| Crystal | Symmetry | Case | Method | Remark | Result |
|---|---|---|---|---|---|
| InSb3S6 | P2_1/m | (1 0 -1) face, outermost layer S (out of SbS), subsurface In and S and, on the other side, outermost layer S, subsurface Sb (out of SbS) and S | r2SCAN+rVV10 | - | avg. surface energy γs 0.18 J m⁻²; mean direction-averaged surface stress (tensile positive) 0.0 N/m |
| chalcopyrite CuBSe2 | I-42d | self-trapped hole | DFT-r2SCAN | no self-trapped carrier was found | polaron self-trapping energy 0.00 eV |
| wurtzite-derived cadmium germanium nitride | - | carbon incorporated on the nitrogen sublattice, site 4a: 0.11 0.16 0.42 | r2SCAN with HSE06 band edges | - | ZPL energy for hole capture by the -1 charge state 1.48 eV; relaxation energy E_rel (hole capture, initial charge -1) 0.36 eV; average phonon energy for hole capture in charge state -1 52 meV; lower-bound Huang-Rhys factor for capture of a hole by the defect with charge -1 7.0; classical activation energy for non-radiative capture of a hole by the defect with charge -1 0.87 eV; vertical emission energy for radiative hole capture by the -1 state 1.12 eV |
| Tb7FeI12 | R-3 | neutral iron monovacancy, Fe-rich growth conditions | r2SCAN+rVV10 | - | unrelaxed defect formation energy 1.48 eV; change in total magnetization ΔM (4f moments not counted) 6 μB |
| lanthanum zirconate (La2Zr2O7) | C2/m | chlorine incorporated on the oxygen sublattice, on the 2c site with fractional coordinates (0, 0, 0.5) | r2SCAN with HSE06 band edges | - | ZPL energy for hole capture by the 0 charge state 4.73 eV; relaxation energy E_rel (hole capture, initial charge 0) 1.17 eV; average phonon energy for hole capture in charge state 0 45 meV; lower-bound Huang-Rhys factor for capture of a hole by the defect with charge 0 26.1; classical activation energy for non-radiative capture of a hole by the defect with charge 0 2.69 eV; vertical emission energy for radiative hole capture by the 0 state 3.56 eV |
| CdZnSe2 | Pmn2_1 | selenium-on-zinc antisite defect | r2SCAN+rVV10 with HSE06 band edges | - | ZPL energy for hole capture by the -2 charge state 1.15 eV; relaxation energy E_rel (hole capture, initial charge -2) 0.27 eV; vertical emission energy for radiative hole capture by the -2 state 0.87 eV; emission FWHM at 300 K for hole capture in charge state -2 0.28 eV |
| SrCa2O3 | P-3m1 | (10-12) face, outermost layer SrCa2O3, subsurface SrCa2O3, from the bulk band edges | DFT-HSE06 | - | CBM depth below vacuum -0.23 eV |
| SrRu2P2 | I4/mmm | (1 0 3) face, outermost layer Ru, subsurface P | DFT-r2SCAN | - | direction-averaged surface stress (tensile positive) 1.2 N/m |
| Ga2TaSbO8 | Cmmm | (0 1 0) face, outermost layer 2 O, subsurface Ga2TaSbO4 | DFT-r2SCAN | - | direction-averaged surface stress (tensile positive) 1.9 N/m |
| Hf2Al3 | Fdd2 | (0 1 0) face, outermost layer half a layer of Hf, subsurface Al | DFT-r2SCAN | - | work function φ 4.07 eV |
| Sr8AuN4 | R-3m | (0001) face, outermost layer half a layer of Au, subsurface 4 Sr | r2SCAN+rVV10 | - | direction-averaged surface stress (tensile positive) -0.1 N/m |
| Sc3IrC4 | Immm | (100) surface, ending in Sc3IrC4 over Sc3IrC4 | DFT-r2SCAN | - | work function φ 3.84 eV |
| NaErO2 | C2/c | hydrogen interstitial | DD-RSH-CAM | 4f levels left out | E(+/−) - E_VBM 5.36 eV; E_CBM - E(+/−) 2.19 eV |
| calcium pyrotantalate (Ca2Ta2O7) | C2/m | interstitial oxygen | r2SCAN with HSE06 band edges | - | E(−/2−) - E_VBM 3.32 eV; E_CBM - E(−/2−) 2.93 eV |
| leiteite zinc metaarsenite | - | selenium incorporated on the arsenic sublattice, 4e (0.49, 0.72, 0.91) | DFT-HSE06 | - | E(+/−) - E_VBM 2.91 eV; E_CBM - E(+/−) 1.93 eV |
| GdBiO3 | Cm | (010) surface, ending in Gd over 2 O, from the bulk band edges | DFT-r2SCAN | - | CBM depth below vacuum 1.02 eV |
| BaNb0.75Mo0.25O3 | Pm-3m | statistically disordered mixed crystal | r2SCAN+U | - | mean separation between nearest-neighbor molybdenum and oxygen atoms 2.11 Å; mean separation between nearest-neighbor niobium and oxygen atoms 2.04 Å |
| HgCd3Te4 | I-42m | iron incorporated on the cadmium sublattice, 2b site (0, 0, 0.5) | r2SCAN+rVV10 with HSE06 band edges | - | N_unpaired (q = +1) 5; N_unpaired (q = 0) 4 |
| Hf2Au | I4/mmm | (1 0 3) face, outermost layer Hf2Au, subsurface Hf2Au | DFT-r2SCAN | - | surface energy γ 1.80 J m⁻² |
| MgZnSe2 | R3m | Mg_Zn + Zn_Mg antisite pair, charge: 0 | r2SCAN+rVV10 | - | energy required to interchange two atoms on nearby lattice sites -0.09 eV |
| SrYF5 | C2/c | oxygen incorporated on the fluorine sublattice, 4e (0, 0.88, 0.25) | r2SCAN with HSE06 band edges | - | photoluminescence linewidth at 300 K for recombination of a conduction-band electron with the defect in charge state 0 0.83 eV |
| BiSb7Te12 | C2/m | bismuth monovacancy | DFT-HSE06 | - | E(0/−) - E_VBM 0.00 eV; E_CBM - E(0/−) 0.48 eV; E(−/2−) - E_VBM 0.00 eV; E_CBM - E(−/2−) 0.48 eV; E(2−/3−) - E_VBM 0.00 eV; E_CBM - E(2−/3−) 0.48 eV |
| GaAlP2 | R3m | aluminum monovacancy | r2SCAN with HSE06 band edges | - | N_unpaired (q = +3) 0.00; N_unpaired (q = +1) 0.00; N_unpaired (q = -1) 0.00; N_unpaired (q = -2) 1; N_unpaired (q = -3) 0.00 |
| LiNO3·3H2O | Cmcm | (0 0 1) face, outermost layer half a layer of Li, subsurface O | r2SCAN+rVV10 | - | surface energy γ 0.37 J m⁻² |
| CoMn(PO4)2 | P2_1/m | (1 0 -1) face, outermost layer 2 O, subsurface O | r2SCAN+U | - | atom-projected moment m of the Co atoms closest to the surface 2.91 μB; atom-projected moment m of the Mn atoms closest to the surface 3.26 μB |
| La3Co2Al3 | C2/m | (0 0 1) face, outermost layer half a layer of Al, subsurface La | DFT-r2SCAN | - | direction-averaged surface stress (tensile positive) 1.3 N/m |
| SiSeS | P2_1/c | fluorine incorporated on the selenium sublattice | r2SCAN+rVV10 with HSE06 band edges | - | E(+/0) - E_VBM 1.58 eV; E_CBM - E(+/0) 2.12 eV; E(0/−) - E_VBM 2.23 eV; E_CBM - E(0/−) 1.47 eV |
| KPt2S3 | R-3m | hydrogen interstitial | DD-RSH-CAM | - | E(+/0) - E_VBM 0.71 eV; E_CBM - E(+/0) 1.80 eV; E(0/−) - E_VBM 1.82 eV; E_CBM - E(0/−) 0.68 eV |
| Sc5HfN4 | C2/m | (2 0 -1) face, outermost layer half a layer of Sc, subsurface 2 N | DFT-r2SCAN | - | work function φ 3.48 eV |
| YSbS3 | P2_1/m | antimony-on-yttrium antisite defect, growth conditions giving the lowest defect formation energy | r2SCAN+rVV10 with HSE06 band edges | further charges may be stable | formation energy (charge 0, Fermi level at VBM) 0.16 eV |
| BaMgZn2Al | I-4m2 | (112) surface, ending in Zn over BaMgAl | DFT-r2SCAN | - | surface energy γ 0.69 J m⁻² |
| Y1.25Hf3.75Ge4 | Pnma | statistically disordered mixed crystal | DFT-r2SCAN | The cell didn't keep the structure that is given, since it was strained by 7%, so its values are those of a distorted form | mixing enthalpy ΔH_mix 47.2 meV per atom; Ω (regular solution model) 0.453 eV per shared site; net spin magnetic moment per atom 0.00 μB/atom; mass density 9.98 g/cc; relative volume deviation from Vegard's law 0.2 % |